Σ5 (310)/[001] symmetric tilt boundary in face-centred cubic Cu, mode I loading normal to the GB, 0 K, lateral lattice clamped, bicrystal with 40 sites, narrowest span 3.6 Å, interboundary distance 12 Å, 520 eV cutoff by r²SCAN (remark: not checked against measurements; usually a few % past an instability) => theoretical tensile strength (peak normal stress) 17.6 GPa